Relaxed structures from a DFT study of these cases:
- As on Ga's site with added H near the interface of Al2O3 on cation-terminated In0.5Ga0.5As(001)
- As on Ga's site near the interface of Al2O3 on cation-terminated In0.5Ga0.5As(001)

They can include metastable forms and reference structures, such as a clean host or a free molecule. Learned potentials proposed many of the starting structures, and made any amorphous part.

A periodic cell (Al58As49Ga27H3In28O98, charge +3), relaxed in HSE06:
263
Lattice="11.849 0 0 0 11.7451 0 0.4268 0.5867 31.418" pbc="T T T"
In 6.519 5.645 0.022
In 0.519 0.068 0.103
Ga 9.084 3.123 0.082
O 7.884 10.538 0.13
Ga 2.682 3.311 0.236
In 11.412 6.599 0.288
In 6.162 0.022 0.458
Ga 2.952 9.136 0.852
Ga 8.989 9.241 0.872
As 4.404 4.737 1.509
As 7.655 1.794 1.647
As 10.263 4.691 1.657
As 1.703 1.674 1.827
As 1.552 7.461 1.823
As 7.536 7.452 1.766
As 10.569 10.76 1.885
As 4.448 10.615 2.007
In 0.064 3.218 3.118
In 5.945 3.264 3.066
Ga 9.043 0.368 3.217
Ga 3.115 6.081 3.182
Ga 8.902 6.063 3.247
In 6.018 8.963 3.298
In 0.11 9.111 3.322
Ga 3.034 0.35 3.389
As 1.696 4.642 4.631
As 7.651 10.551 4.624
As 4.482 1.811 4.713
As 10.328 1.847 4.712
As 7.527 4.63 4.691
As 4.346 7.596 4.732
As 10.312 7.581 4.672
As 1.7 10.56 4.788
In 6.057 0.265 6.119
In 11.91 0.326 6.149
Ga 3.054 3.232 6.147
In 0.111 6.144 6.104
Ga 8.977 9.091 6.124
Ga 8.937 3.244 6.174
In 5.993 6.149 6.157
Ga 3.042 9.097 6.219
As 1.678 1.777 7.628
As 7.597 1.754 7.641
As 4.396 4.698 7.636
As 10.337 4.715 7.611
As 1.649 7.627 7.64
As 7.589 7.65 7.615
As 4.433 10.59 7.631
As 10.324 10.576 7.608
Ga 3.048 0.309 9.074
Ga 8.979 0.299 9.075
In 5.998 3.236 9.083
In 11.92 3.243 9.077
Ga 3.032 6.168 9.067
Ga 8.978 6.192 9.056
In 5.999 9.113 9.089
In 11.899 9.115 9.078
As 7.605 4.731 10.543
As 4.395 7.622 10.55
As 1.641 10.601 10.546
As 4.399 1.789 10.574
As 10.335 1.776 10.574
As 1.653 4.737 10.552
As 10.329 7.636 10.581
As 7.6 10.59 10.551
Ga 2.983 9.084 11.943
In 11.942 0.339 12.047
In 6.063 0.368 11.994
Ga 3.02 3.285 11.983
Ga 8.98 3.286 11.996
In 6.015 6.188 12.013
In 11.944 6.191 12.049
Ga 8.939 9.109 11.989
As 4.394 10.572 13.312
As 1.643 1.904 13.511
As 7.611 1.878 13.518
As 4.41 4.723 13.489
As 10.337 4.737 13.541
As 7.591 7.656 13.535
As 10.296 10.567 13.463
As 1.658 7.677 13.562
Ga 3.082 0.324 14.7
In 5.875 9.125 14.837
Ga 9.016 0.373 14.865
Ga 3.062 6.169 14.941
In 5.973 3.305 15.007
Ga 8.956 6.176 14.993
In 11.787 9.077 14.983
In 11.862 3.29 15.084
As 1.635 10.718 16.127
As 4.515 1.538 16.299
As 7.332 10.842 16.263
As 10.361 1.651 16.519
As 7.663 4.662 16.543
As 1.745 4.756 16.497
As 4.458 7.649 16.486
As 10.32 7.556 16.657
As 8.786 9.301 17.373
Ga 2.85 9.171 17.502
Ga 3.01 2.89 17.609
In 6.471 6.595 17.811
In 0.416 0.434 17.891
Ga 8.887 2.918 17.996
In 6.068 0.54 18.261
O 1.348 8.332 18.343
O 9.632 10.411 18.366
O 7.649 8.465 18.494
O 1.625 2.017 18.595
In 1.206 6.201 18.608
O 7.877 1.521 18.905
O 4.195 3.447 18.932
H 9.608 3.749 19.093
O 2.943 10.229 19.102
H 10.875 8.365 19.369
O 3.131 6.199 19.574
O 4.485 0.825 19.661
O 5.863 5.946 19.705
Al 1.327 9.547 19.667
O 12.061 11.074 19.742
Al 4.376 4.965 19.754
O 5.806 10.315 19.784
O 0.848 4.472 19.899
Al 10.175 10.598 20.048
Al 1.225 2.792 20.123
O 11.109 8.949 20.106
Al 7.199 9.308 20.063
Al 4.16 10.913 20.203
Al 4.457 2.396 20.609
O 0.284 6.794 20.634
Al 8.085 1.541 20.685
O 6.379 2.436 20.902
O 11.526 2.355 20.857
O 8.748 9.721 20.876
O 9.782 0.404 20.986
O 2.206 8.578 20.961
Al 2.901 6.974 21.131
O 2.61 2.753 21.212
O 4.549 4.167 21.307
O 7.004 8.025 21.252
Al 0.546 5.286 21.414
Al 6.027 6.575 21.369
O 8.732 3.062 21.516
Al 11.357 7.992 21.598
Al 11.409 0.881 21.931
O 3.302 10.747 21.853
O 7.457 12.069 21.87
Al 10.416 3.294 21.996
Al 7.058 3.67 22.016
O 4.431 6.907 21.987
O 2.156 5.658 22.13
O 4.454 1.312 22.192
O 10.947 4.922 22.334
O 6.895 5.397 22.357
O 9.906 7.492 22.423
Al 8.381 8.51 22.374
O 1.26 0.834 22.501
Al 3.104 4.062 22.462
O 0.403 9.078 22.607
Al 2.253 9.394 22.554
Al 6.097 1.147 22.655
Al 2.988 0.53 22.769
Al 8.973 11.474 22.78
O 10.835 11.292 23.007
O 11.04 2.207 23.254
O 6.701 2.684 23.414
O 8.586 9.897 23.514
O 1.578 3.73 23.592
O 2.93 8.122 23.617
O 4.192 4.689 23.741
Al 10.145 6.224 23.737
Al 3.808 6.516 23.824
O 7.684 7.639 23.808
Al 1.142 2.028 23.894
Al 11.868 10.227 23.921
O 8.913 1.08 23.974
Al 7.142 5.994 24.086
O 8.872 5.125 24.201
O 1.831 10.323 24.152
O 2.863 1.342 24.356
O 11.81 6.407 24.399
O 6.253 12.157 24.353
O 5.365 6.827 24.628
Al 7.423 1.691 24.665
Al 1.197 5.115 24.712
Al 10.328 1.647 24.998
Al 8.216 8.924 25.006
Al 2.475 8.951 25.122
O 2.643 5.953 25.218
O 12.113 1.385 25.26
Al 5.051 4.515 25.267
O 6.783 4.744 25.279
O 6.42 9.522 25.324
O 11.05 9.511 25.276
O 9.617 7.392 25.369
Al 8.536 4.123 25.709
Al 11.523 7.752 25.731
O 10.284 3.351 25.764
Al 3.728 1.416 25.925
Al 5.46 8.138 25.854
Al 6.115 11.181 25.858
O 4.682 2.937 25.995
O 7.913 2.486 26.076
O 1.321 8.303 26.234
O 3.804 8.701 26.209
O 1.063 4.289 26.282
O 9.769 12.199 26.319
O 4.606 11.75 26.51
O 8.665 9.581 26.609
Al 10.322 10.465 26.739
Al 0.763 1.006 26.887
O 4.538 5.316 26.861
Al 2.643 5.074 27.025
Al 9.442 6.616 27.001
O 6.613 7.418 27.017
O 2.418 1.448 27.129
Al 11.456 3.643 27.098
O 11.201 6.566 27.053
O 12.13 11.131 27.075
O 8.756 5.029 27.233
O 6.988 12.024 27.184
Al 8.486 1.268 27.436
Al 2.66 8.057 27.619
Al 4.88 3.63 27.763
O 11.554 2.037 27.867
O 1.953 6.423 27.977
Al 7.656 8.784 27.99
Al 5.631 6.311 28.101
O 3.129 3.771 28.191
O 10.852 9.429 28.219
O 6.074 9.66 28.347
O 4.212 7.509 28.405
O 8.912 7.45 28.386
Al 5.451 12.069 28.367
O 4.94 2.053 28.475
O 8.73 2.668 28.546
O 6.272 4.609 28.456
Al 12.148 6.181 28.474
Al 0.412 10.364 28.634
Al 8.015 4.231 28.729
O 11.79 4.467 28.674
O 2.009 9.484 28.685
Al 3.109 1.918 28.777
O 9.276 12.053 28.863
O 3.744 11.863 29.12
Al 10.654 1.337 29.277
Al 10.005 8.44 29.449
Al 5.241 8.543 29.402
O 8.453 9.478 29.451
O 6.262 7.113 29.698
O 11.452 7.162 29.683
O 11.818 11.722 29.73
Al 3.069 10.44 29.761
Al 8.11 11.123 29.8
O 6.546 11.966 29.824
O 1.727 2.093 29.902
Al 0.656 3.505 30.033
O 8.325 4.764 30.432
O 10.903 2.656 30.554
O 4.233 9.353 30.564
H 4.132 3.232 30.666
O 1.51 4.63 31.048
O 10.435 8.774 31.169
O 2.186 10.749 31.237

A periodic cell (Al58As49Ga27H3In28O98, charge +2, net moment 1 μB), relaxed in HSE06:
263
Lattice="11.849 0 0 0 11.7451 0 0.4268 0.5867 31.418" pbc="T T T"
In 6.512 5.658 0.026
In 0.525 0.081 0.116
Ga 9.072 3.134 0.072
O 7.885 10.554 0.134
Ga 2.674 3.319 0.242
In 11.409 6.602 0.28
In 6.157 0.027 0.474
Ga 2.951 9.134 0.855
Ga 8.985 9.25 0.871
As 4.411 4.73 1.519
As 7.662 1.796 1.652
As 10.266 4.69 1.653
As 1.715 1.674 1.84
As 1.556 7.451 1.821
As 7.544 7.452 1.774
As 10.577 10.754 1.892
As 4.452 10.603 2.019
In 0.066 3.215 3.124
In 5.955 3.259 3.079
Ga 9.051 0.362 3.225
Ga 3.124 6.074 3.189
Ga 8.914 6.056 3.253
In 6.027 8.955 3.312
In 0.119 9.1 3.328
Ga 3.043 0.338 3.403
As 1.713 4.625 4.634
As 7.668 10.537 4.633
As 4.502 1.792 4.722
As 10.344 1.83 4.72
As 7.548 4.616 4.702
As 4.363 7.577 4.743
As 10.336 7.557 4.682
As 1.715 10.54 4.8
In 6.075 0.245 6.138
In 0.138 6.118 6.122
Ga 8.998 9.067 6.13
In 11.922 0.304 6.165
Ga 3.071 3.21 6.155
Ga 8.957 3.221 6.192
In 6.015 6.131 6.174
Ga 3.063 9.073 6.236
As 1.701 1.748 7.633
As 4.423 4.666 7.641
As 10.374 4.679 7.625
As 7.623 7.625 7.623
As 10.345 10.54 7.616
As 4.462 10.555 7.646
As 7.624 1.722 7.658
As 1.684 7.592 7.659
Ga 8.997 0.248 9.099
Ga 3.067 0.274 9.084
In 6.025 3.209 9.099
In 11.945 3.196 9.107
Ga 3.075 6.131 9.092
Ga 9.021 6.164 9.067
In 6.04 9.084 9.113
In 11.923 9.075 9.092
As 7.655 4.697 10.535
As 4.43 1.742 10.57
As 10.374 1.695 10.587
As 1.687 4.697 10.564
As 4.466 7.57 10.57
As 10.36 7.607 10.603
As 7.634 10.543 10.6
As 1.672 10.552 10.55
Ga 3.038 9.04 11.934
In 6.067 0.322 12.029
Ga 3.054 3.229 11.987
Ga 9.01 3.218 11.981
In 11.945 0.227 12.092
In 6.133 6.175 12.052
In 11.984 6.158 12.068
Ga 8.98 9.061 12.061
As 4.412 10.509 13.344
As 4.507 4.666 13.437
As 1.672 1.811 13.488
As 7.64 1.833 13.512
As 10.367 4.662 13.493
As 1.719 7.658 13.548
As 7.691 7.605 13.644
As 10.334 10.473 13.58
Ga 3.064 11.98 14.739
Ga 3.183 6.153 14.848
Ga 8.979 0.314 14.917
In 5.971 9.153 14.891
In 6.002 3.243 15.023
In 11.875 3.206 15.022
Ga 9.127 6.077 15.084
In 11.825 8.908 15.101
As 1.566 10.71 16.229
As 4.549 1.44 16.287
As 1.946 4.563 16.27
As 7.33 10.86 16.368
As 10.314 1.68 16.496
As 4.505 7.635 16.473
As 7.659 4.64 16.561
As 10.655 7.166 16.741
As 8.895 9.254 17.375
Ga 2.866 9.137 17.486
Ga 3.084 2.798 17.578
In 6.535 6.63 17.831
In 0.311 0.531 17.951
Ga 8.837 2.912 18.024
In 1.305 6.01 18.235
In 6.038 0.505 18.301
O 1.463 8.101 18.3
O 9.672 10.412 18.396
O 1.581 2.137 18.539
O 7.669 8.443 18.518
O 7.804 1.553 18.941
O 4.255 3.358 18.925
H 9.599 3.72 19.113
O 2.832 10.083 19.19
O 3.17 6.057 19.5
O 4.377 0.755 19.651
Al 4.459 4.876 19.728
O 5.906 5.919 19.726
Al 1.338 9.16 19.69
O 0.707 4.63 19.785
O 5.767 10.281 19.785
O 11.744 11.744 19.928
Al 1.144 2.931 20.042
H 10.998 6.698 20.02
Al 7.218 9.318 20.043
Al 10.205 10.687 20.063
Al 4.096 10.847 20.215
O 11.479 9.34 20.252
Al 4.356 2.327 20.611
O 11.72 6.869 20.639
Al 8.004 1.531 20.735
O 6.267 2.36 20.935
O 11.482 2.531 20.873
O 8.797 9.705 20.871
O 9.586 0.509 21.039
O 2.144 8.333 21.035
O 2.54 2.886 21.11
Al 2.974 6.816 21.053
O 4.57 4.133 21.329
O 6.979 8.066 21.269
Al 0.415 5.323 21.366
Al 6.037 6.594 21.379
Al 11.464 0.824 21.595
O 8.607 3.095 21.558
Al 11.244 8.304 21.633
O 3.251 10.635 21.847
O 7.339 12.04 21.914
Al 10.312 3.288 22.043
Al 6.894 3.676 22.006
O 2.036 5.653 22.022
O 4.423 6.873 21.999
O 4.308 1.244 22.201
O 10.844 4.96 22.321
O 1.244 0.878 22.436
Al 3.045 4.077 22.441
O 6.87 5.416 22.386
O 9.872 7.592 22.443
Al 8.336 8.571 22.398
Al 2.257 9.284 22.562
Al 5.977 1.14 22.658
Al 8.964 11.527 22.731
O 0.459 8.97 22.814
O 10.869 11.268 22.824
Al 2.89 12.122 22.872
O 11.018 2.264 23.288
O 6.573 2.695 23.421
O 8.579 9.957 23.523
O 1.555 3.753 23.588
O 4.14 4.722 23.733
Al 10.146 6.252 23.685
O 2.989 8.153 23.694
Al 1.037 2.049 23.816
O 7.653 7.689 23.828
Al 3.809 6.545 23.876
Al 11.892 10.327 23.902
O 8.891 1.1 23.96
Al 7.135 6.032 24.104
O 1.902 10.423 24.11
O 8.865 5.206 24.246
O 2.799 1.335 24.38
O 11.784 6.415 24.4
O 6.192 12.186 24.381
Al 7.389 1.712 24.623
Al 1.165 5.125 24.721
O 5.363 6.857 24.653
Al 10.306 1.687 24.975
Al 8.229 8.976 25.014
Al 2.497 9.048 25.142
O 12.086 1.361 25.231
Al 5.034 4.503 25.247
O 2.612 5.967 25.228
O 6.761 4.755 25.268
O 6.418 9.565 25.348
O 11.063 9.616 25.265
O 9.614 7.495 25.373
Al 8.521 4.151 25.713
Al 11.516 7.817 25.695
O 10.265 3.382 25.781
Al 3.691 1.428 25.918
Al 5.465 8.179 25.866
Al 6.096 11.219 25.881
O 7.895 2.505 26.036
O 4.649 2.949 25.999
O 1.32 8.369 26.213
O 3.811 8.757 26.24
O 9.755 0.499 26.322
O 1.041 4.307 26.294
O 4.583 11.777 26.542
O 8.661 9.639 26.623
Al 10.321 10.518 26.736
O 4.525 5.331 26.845
Al 0.752 1.044 26.863
Al 2.628 5.1 27.016
O 11.198 6.621 27.03
Al 9.437 6.668 26.979
O 6.61 7.446 27.027
O 2.401 1.478 27.144
Al 11.433 3.67 27.109
O 12.129 11.173 27.095
O 8.738 5.083 27.226
O 6.969 12.061 27.209
Al 8.471 1.31 27.422
Al 2.657 8.089 27.616
Al 4.857 3.659 27.759
O 11.551 2.065 27.87
O 1.941 6.459 27.962
Al 7.658 8.823 27.992
Al 5.619 6.334 28.093
O 3.109 3.807 28.198
O 10.852 9.464 28.219
Al 12.134 6.218 28.449
O 4.203 7.524 28.409
O 8.913 7.486 28.38
O 6.074 9.677 28.362
Al 5.438 12.116 28.382
O 4.923 2.094 28.495
O 8.687 2.715 28.517
O 6.252 4.639 28.454
Al 0.415 10.39 28.637
Al 7.996 4.277 28.719
O 11.773 4.506 28.68
O 2.01 9.511 28.69
Al 3.092 1.95 28.784
O 9.269 12.103 28.873
O 3.735 11.898 29.145
Al 10.675 1.343 29.28
Al 10.006 8.471 29.443
Al 5.239 8.556 29.405
O 8.458 9.514 29.454
O 6.251 7.124 29.707
O 11.455 7.193 29.674
O 11.821 11.734 29.749
Al 3.07 10.464 29.769
Al 8.107 11.158 29.8
O 6.536 11.992 29.84
O 1.712 2.121 29.914
Al 0.644 3.536 30.034
O 8.316 4.787 30.432
O 10.892 2.678 30.546
O 4.23 9.368 30.566
H 4.119 3.247 30.666
O 1.501 4.647 31.065
O 10.431 8.782 31.17
O 2.186 10.758 31.25

A periodic cell (Al58As49Ga27H3In28O98, charge +1), relaxed in HSE06:
263
Lattice="11.849 0 0 0 11.7451 0 0.4268 0.5867 31.418" pbc="T T T"
In 6.505 5.632 0.043
In 0.488 0.085 0.121
Ga 9.057 3.115 0.077
O 7.877 10.601 0.139
Ga 2.664 3.284 0.233
In 11.416 6.606 0.307
In 6.136 0.052 0.47
Ga 2.921 9.157 0.874
Ga 8.964 9.269 0.854
As 4.404 4.7 1.517
As 10.267 4.674 1.646
As 7.659 1.79 1.669
As 1.713 1.655 1.841
As 1.562 7.447 1.836
As 7.548 7.444 1.759
As 10.566 10.746 1.898
As 4.457 10.599 2.023
In 0.071 3.203 3.118
In 5.955 3.249 3.088
Ga 9.051 0.349 3.232
Ga 8.917 6.043 3.24
Ga 3.134 6.054 3.185
In 6.034 8.939 3.301
In 0.113 9.092 3.33
Ga 3.047 0.324 3.404
As 1.729 4.599 4.627
As 7.685 10.503 4.627
As 4.515 1.766 4.72
As 10.364 1.807 4.714
As 7.564 4.597 4.694
As 4.383 7.55 4.732
As 10.346 7.528 4.669
As 1.728 10.516 4.794
In 6.095 0.212 6.125
In 0.151 6.092 6.108
Ga 9.018 9.029 6.126
In 0.095 0.281 6.163
Ga 3.09 3.183 6.151
Ga 8.979 3.195 6.179
In 6.033 6.105 6.17
Ga 3.081 9.043 6.222
As 1.735 1.713 7.625
As 7.66 1.681 7.63
As 4.453 4.627 7.631
As 10.399 4.642 7.607
As 1.711 7.551 7.634
As 7.653 7.578 7.616
As 4.493 10.513 7.623
As 10.383 10.492 7.599
Ga 3.116 0.235 9.071
Ga 9.033 0.201 9.071
In 0.132 3.171 9.092
In 6.065 3.159 9.078
Ga 3.099 6.091 9.076
Ga 9.045 6.107 9.065
In 0.123 9.036 9.082
In 6.068 9.039 9.095
As 10.427 1.637 10.541
As 7.69 4.621 10.53
As 4.495 7.521 10.54
As 1.752 10.493 10.526
As 4.49 1.691 10.554
As 1.734 4.649 10.553
As 10.407 7.549 10.564
As 7.661 10.507 10.556
In 6.11 0.26 12.036
Ga 9.052 3.114 11.962
Ga 3.123 3.184 11.974
In 6.122 6.087 12.019
Ga 3.12 8.999 11.951
Ga 9.016 9.012 11.987
In 0.189 11.944 12.035
In 0.178 6.114 12.054
As 10.446 4.539 13.426
As 4.51 10.437 13.396
As 10.394 10.452 13.44
As 1.805 1.716 13.457
As 7.709 1.718 13.523
As 4.524 4.604 13.472
As 1.796 7.597 13.522
As 7.679 7.571 13.514
Ga 9.032 5.96 14.834
Ga 3.15 11.888 14.805
Ga 3.232 6.124 14.923
In 11.926 8.984 14.947
Ga 9.07 11.913 14.923
In 6.051 3.13 15.003
In 12.029 3.119 14.957
In 6.082 9.086 14.974
As 1.921 4.573 16.32
As 1.591 10.694 16.274
As 4.61 1.405 16.393
As 10.473 1.594 16.403
As 7.658 4.641 16.416
As 10.503 7.237 16.351
As 7.673 10.565 16.438
As 4.528 7.609 16.514
Ga 2.784 9.034 17.553
As 9.239 8.951 17.601
Ga 3.12 2.855 17.651
Ga 9.08 3.09 17.744
In 6.635 6.625 17.787
In 0.566 6.027 17.956
In 0.424 0.567 18.072
O 1.437 7.891 18.239
O 7.997 8.02 18.391
In 5.945 0.728 18.636
O 1.59 2.263 18.634
H 8.087 10.885 18.616
O 8.036 1.873 18.714
H 9.961 3.969 18.702
O 4.379 3.345 18.93
O 2.575 10.005 19.169
O 3.944 0.843 19.637
O 3.456 5.924 19.615
O 8.315 10.77 19.559
O 0.681 4.842 19.744
Al 4.792 4.859 19.742
Al 1.105 8.739 19.743
O 6.147 6.047 19.764
O 5.489 10.49 19.859
O 11.373 9.536 19.958
O 11.465 12.002 19.968
Al 1.163 3.171 20.076
Al 10.108 10.839 20.207
Al 3.75 10.9 20.156
Al 8.226 1.77 20.456
Al 4.294 2.322 20.625
O 11.845 7.283 20.569
O 6.469 1.483 20.67
Al 6.985 10.132 20.704
O 11.495 2.7 20.856
Al 3.124 6.825 21.007
O 2.31 8.343 21.016
O 2.667 3.187 21.135
O 5.317 3.832 21.11
O 9.437 0.694 21.242
Al 0.39 5.752 21.217
O 8.584 3.341 21.336
Al 6.212 6.878 21.355
O 7.089 8.451 21.371
Al 10.91 8.544 21.452
O 9.463 9.766 21.521
Al 11.38 1.027 21.699
Al 6.887 3.866 21.945
O 3.069 10.729 21.852
Al 10.314 3.465 21.95
O 2.032 5.775 22.032
O 4.56 6.964 22.011
O 7.191 11.222 22.092
O 4.357 1.266 22.17
O 10.921 5.101 22.227
Al 6.075 0.884 22.441
O 1.246 1.1 22.368
O 6.964 5.602 22.371
O 9.829 7.52 22.499
Al 2.133 9.304 22.516
Al 2.775 4.209 22.59
Al 8.426 8.629 22.645
O 0.316 9.132 22.595
Al 2.871 0.506 22.803
Al 9.011 11.381 22.835
O 10.903 11.494 23
O 6.697 2.547 23.074
O 10.923 2.384 23.232
O 4.13 4.77 23.559
Al 10.223 6.17 23.554
O 1.428 3.827 23.687
O 2.891 8.161 23.675
Al 0.992 2.103 23.844
Al 3.797 6.617 23.767
O 8.815 1.07 23.926
O 8.695 9.934 23.859
Al 11.814 10.303 23.895
O 7.569 7.735 23.958
Al 7.21 6.047 24.097
O 1.776 10.373 24.151
O 6.13 0.478 24.325
O 2.746 1.402 24.348
O 8.914 5.23 24.252
Al 7.317 1.753 24.5
O 11.714 6.455 24.486
O 5.259 6.782 24.745
Al 1.093 5.199 24.819
Al 10.231 1.682 24.921
Al 2.401 9.021 25.146
O 12.019 1.435 25.227
Al 4.948 4.722 25.213
O 6.726 4.726 25.156
O 2.643 5.901 25.221
Al 8.18 8.947 25.225
O 11.039 9.604 25.307
O 6.346 9.573 25.434
O 9.485 7.583 25.599
Al 8.498 4.147 25.704
O 10.215 3.381 25.797
Al 11.395 7.834 25.787
Al 6.046 11.267 25.825
Al 3.665 1.51 25.879
O 7.833 2.503 25.948
O 4.552 3.093 25.929
Al 5.399 8.172 25.913
O 3.734 8.748 26.244
O 9.717 0.51 26.294
O 1.258 8.321 26.257
O 0.99 4.348 26.36
O 4.541 11.844 26.494
Al 0.708 1.065 26.841
O 8.594 9.706 26.789
Al 10.27 10.533 26.757
O 4.499 5.394 26.907
Al 2.605 5.106 27.047
O 2.36 1.512 27.109
Al 11.374 3.676 27.132
O 11.133 6.574 27.093
Al 9.37 6.654 27.095
O 6.567 7.469 27.085
O 12.073 11.202 27.11
O 8.648 5.072 27.235
O 6.915 12.07 27.191
Al 8.422 1.303 27.366
Al 2.61 8.097 27.633
Al 4.826 3.692 27.717
O 11.518 2.069 27.88
O 1.915 6.456 27.998
Al 5.574 6.354 28.148
Al 7.631 8.832 28.106
O 3.084 3.815 28.21
O 10.841 9.437 28.229
O 4.892 2.11 28.419
O 4.162 7.565 28.444
Al 5.422 12.142 28.359
O 8.612 2.698 28.47
O 6.204 4.647 28.482
Al 12.109 6.198 28.484
O 8.861 7.459 28.512
O 6.073 9.695 28.486
Al 12.235 10.392 28.636
Al 7.934 4.252 28.724
O 11.72 4.493 28.722
O 1.984 9.534 28.703
Al 3.064 1.959 28.75
O 9.242 12.092 28.838
O 3.722 11.913 29.128
Al 10.648 1.317 29.269
Al 10.007 8.472 29.489
Al 5.197 8.564 29.463
O 8.468 9.52 29.552
O 11.454 7.189 29.71
O 6.191 7.119 29.761
Al 3.048 10.489 29.777
Al 8.08 11.178 29.8
O 11.784 11.72 29.764
O 6.523 12.048 29.834
O 1.691 2.105 29.901
Al 0.617 3.512 30.04
O 8.284 4.748 30.438
O 10.861 2.645 30.55
O 4.186 9.389 30.6
H 4.114 3.215 30.66
O 1.488 4.612 31.073
O 10.459 8.797 31.206
O 2.171 10.786 31.263
